cubic KCl (100)/monoclinic InTaO<sub>4</sub> (010) interface; r2SCAN+rVV10 with HSE06 band edges; band offset VBM(KCl) − VBM(InTaO<sub>4</sub>) -0.633 eV; band offset CBM(KCl) − CBM(InTaO<sub>4</sub>) 0.601 eV